With TASK on r2SCAN geometries, we obtain for GaP (F-43m) with Ge replacing 3.12% of the P atoms (7.7×10²⁰ cm⁻³) (periodic array of neutral dopants, at the undoped r2SCAN lattice, no spin-orbit coupling) (remark: not checked against measurements) an energy of the L-point electron valley measured from the conduction-band edge, without doping of 0.232 eV, a change with doping in the height of the L valley above the conduction band edge of 0.002 eV, an undoped-host Γ-valley offset E_Γ − E_c of 0.797 eV and a change with doping in the energy of the zone-centre valley relative to the conduction band edge of 0.042 eV. With r2SCAN with half a core hole, we obtain for an O atom (neighbours Ga at 1.87 Å (which has 4 O), In at 2.08 Å (5 O), In at 2.11 Å (5 O)) in amorphous ternary oxide containing indium and gallium in a mole ratio of 1 to 2 (defect-free, quenched sample 8, 1 eV broadening, energy scale calibrated to ZnO's measured peak) (remark: not checked against measurements; a learned potential made the glass) an O K-edge absorption cross section at the 1st of 5 peaks of 0.74 Mb, an O K-edge absorption cross section at the 2nd of 5 peaks of 1.06 Mb, an O K-edge XANES intensity at the top of peak 3 of 5 (as a cross section) of 1.05 Mb, a photoabsorption cross-section σ at O K-edge peak 4 of 5 of 0.82 Mb and a photoabsorption cross-section σ at O K-edge peak 5 of 5 of 0.43 Mb. With r2SCAN+rVV10, we obtain for the short-circuited ZrN(111)/wz-Al0.75Y0.25N(0001)/ZrN(111) heterostructure with each electrode terminated by its N plane (8 cation planes thick, ordered alloy with zigzag chains of the rarer cation, rock-salt ZrN strained to fit the film, single domain, planes counted from the interface that the polarization points away from) (remark: not checked against measurements; an electrode reconstructed; an interface reacted) a polar cation–anion offset (out of plane, cation plane no. 7) of 0.54 Å and a polar cation–anion offset (out of plane, cation plane no. 8) of 0.56 Å. Calculations on the reaction W((CH3)3CN)2(N(CH3)2)2(g) + 12 HCHO(g) → W(s) + 6 C2H2(g) + 12 CO(g) + 21 H2(g) + 2 N2(g) with rev-vdW-DF2 (remark: this method missed its lab check, putting depositions too far uphill) yield a reaction energy (electronic) of 25.26 eV, a reaction free energy ΔG(T = 200 °C, p_i = 1 bar for each gas) of 2.78 eV, a reaction free energy ΔG(T = 300 °C, p_i = 1 bar for each gas) of -0.94 eV and a reaction free energy ΔG(T = 400 °C, p_i = 1 bar for each gas) of -4.71 eV. With PBEsol on r2SCAN geometries, we obtain for a rhodium substitutional on titanium in orthorhombic titanium disilicide (TiSi2) (Cmcm) (rich limits set by the pure elements or spontaneous vacancies, ignoring other compounds) (remark: not checked against measurements) a Rh impurity formation energy in the Ti-rich limit, referenced to bulk Rh of 1.93 eV and a Rh impurity formation energy in the Si-rich limit, referenced to bulk Rh of -0.09 eV. Calculations on the ligand transfer F* + SiCl2(CH3)2 → Cl* + SiFCl(CH3)2, which hands Cl to a top In atom (originally bonded to 3 O and 3 F) on fluorinated bixbyite In2O3(111), with 3.4 F per nm² (1.78 nm² cell) with r2SCAN+rVV10 (remark: the reagent may bind far more strongly at the surface's O) yield a zero-point vibrational energy correction to the barrier from the adsorbed state of 0.01 eV and a zero-point energy correction to the pre-reaction adsorption energy of 0.02 eV. Calculations on one impact of a neutral 25 eV Ar atom on Cl:Si0.5Ge0.5(100)-2×1 with one terminal Cl on each of the two atoms of every dimer (incident along the normal, on a line that passes 0.53 Å from Cl 2.0 Å above the top and 1.22 Å from Ge at the top, slab at 0 K, at the moment of the greatest force on the projectile) with r2SCAN molecular dynamics (remark: the slab is thin for this impact; one trajectory, not a mean) yield a depth of the projectile relative to the highest host atom (positive below, negative above) of -3.23 Å. Calculations on an H atom (of a hydroxyl; nearest O at 0.972 and 2.14 Å; its O has In at 2.12 Å (which has 6 O), In at 2.12 Å (5 O), In at 2.64 Å (6 O); H at 1.87 Å) at two interstitial H from a split H2 (charge 0; as one H on metal and a hydroxyl; the metals nearest to either H are In at 1.8 Å, Ga at 2.3 Å, In at 2.7 Å, In at 2.7 Å and In at 2.8 Å) in amorphous ternary oxide containing indium and gallium in a mole ratio of 1 to 1 with DFT-r2SCAN (remark: such values missed their lab check, which had only other elements; a learned potential made the glass) yield a C_Q (e²qQ/h) of ²H of 0.275 MHz and a quadrupole asymmetry parameter η of 0.06. With PBEsol ΔSCF on HSE06 geometries, we obtain for a C atom (bonded to 1 F at 1.42 Å and 3 Si at 1.87 to 1.89 Å; bonded to the added F; 0.9 Å into the 4H-SiC from the interface at the C face (000-1) of 4H-SiC) at a C dangling bond (backed by three Si) with added F (charge 0; 0.2 Å into the 4H-SiC from the interface at the C face (000-1) of 4H-SiC) in a stack of SiO2/4H-SiC structure with polar interfaces (remark: atoms' shifts narrowly missed their lab check; one small model of the interface) an E_B(C 1s, with defect) − E_B(C 1s, same atom without defect) of 1.90 eV, an initial-state term of ΔE_B(C 1s) relative to the same atom in the defect-free model of 1.91 eV and a final-state (screening) contribution to the C 1s binding energy shift relative to the same atom in the defect-free structure of -0.01 eV. With LAK on r2SCAN geometries, we obtain for a Zn atom (bonded to 4 O; 3.90 Å from the defect) at an O vacancy holding one H (charge +1; as H on metal; the missing O was bonded to 2 Ga and 2 Zn; nearest metals Zn at 1.8 Å, Ga at 1.9 Å, Ga at 2.4 Å, Zn at 2.4 Å and Ga at 3.5 Å) in amorphous indium gallium zinc oxide with an atomic ratio of In:Ga:Zn = 1:3:6 (remark: such values missed their lab check; a learned potential made the glass) a C_Q(⁶⁷Zn) of -27.3 MHz. Calculations on the elementary step CH3OH* → CH2OH* + H* on F-covered Ir(211) with 12.8 preadsorbed F atoms per nm² (1.09 nm² cell) with harmonic transition-state theory on RPBE//rev-vdW-DF2 yield a 200 °C forward rate constant, log10(k/s⁻¹) of 4.2, a 300 °C forward rate constant, log10(k/s⁻¹) of 5.6, a 400 °C forward rate constant, log10(k/s⁻¹) of 6.6 and a log10 k_b (s⁻¹ per site, unit coverages) at 300 °C of 10.3. Calculations on the reaction cyclo[C(CH3)(NCH3)N(CH3)SiH2]* → SiH2N(C(CH3)(NCH3))(CH3)* on Ni/Si-terminated NiSi(010) (axes b < a < c) with harmonic transition-state theory on rev-vdW-DF2 (remark: this method missed its lab check on barriers; the barrier may be far too high, as the path may not begin at the reactant's lowest pose; the path may not begin at the reactant's pose) yield a log10 of the reverse rate coefficient in s⁻¹ at 300 °C of 2.1.